Compound & Space group & Method & ε$_2$^inter(3 eV) & ε$_2$^inter(5 eV) \\
\hline
Ba$_2$Pd$_6$SnAs & R-3m & DFT (r2SCAN) & 8.5 & 4.7 \\